Simulation summary

compound, case, functional, remark, "minimum segregation energy over all sites, relative to an interstitial site in bulk Mo (negative if bound) [eV]"
B solute at the Σ13 (431)/[1̄11] symmetrical tilt grain boundary of bcc Mo, areal solute density 1/1.01 nm⁻², RPBE, the same calculation in r2SCAN missed its lab check, -2.35